Within r²SCAN+rVV10, In3Al3AsP2Bi3 (Cm) is found to have a K$_0$ of 55 GPa.
trigonal Ta$_6$CN$_2$ (P$\bar{3}$1m) was studied in PET-OMat-S (machine-learned potential), where its K$_0$ equals 276 GPa.
rhombohedral ZnCdMg$_2$O$_4$ (R3m) was studied in MACE-MPA-0+D3(BJ) (machine-learned potential), where its K$_0$ equals 161 GPa.
Within DFT (LDA), rhombohedral AlGaAsSb (R3m) is found to have a K$_0$ of 64 GPa.
LaYTaNbO8 (C2) was studied in MACE-MPA-0 (machine-learned potential), where its K$_0$ equals 130 GPa.
orthorhombic SnGeO$_4$ (Cmmm) was studied in DFT (LDA), where its K$_0$ equals 218 GPa.
antiperovskite PbCa$_3$O (Pm$\bar{3}$m) was studied in DFT (PBE), where its K$_0$ equals 52 GPa.
SnGe2O6 (C2) was studied in DFT (PBEsol), where its K$_0$ equals 28 GPa.
Mn2Fe3Co3 (R-3m) was studied in PET-OMat-S (machine-learned potential), where its K$_0$ equals 161 GPa.
K3NaIn2Al2 (P-4m2) was studied in PET-MAD-S 1.6 (machine-learned potential), where its K$_0$ equals 23 GPa.
Within PET-OMat-S (machine-learned potential), tetragonal V$_4$ZrHfH$_8$ (I$\bar{4}$) is found to have a K$_0$ of 160 GPa.
monoclinic Zn$_7$HgS$_8$ (Pm) was studied in Stillinger-Weber (force field), where its K$_0$ equals 82 GPa.
Within DFT (PBEsol), cubic AlNiCoRu (F$\bar{4}$3m) is found to have a K$_0$ of 217 GPa.
ZnCdTe2 (P-4m2) was studied in PET-OMat-S (machine-learned potential), where its K$_0$ equals 38 GPa.
Within MACE-MPA-0 (machine-learned potential), WTeO6 (P21) (remark: doubtful) is found to have a K$_0$ of 123 GPa.
Al4Sb3As (P-43m) was studied in PET-OMat-S (machine-learned potential), where its K$_0$ equals 52 GPa.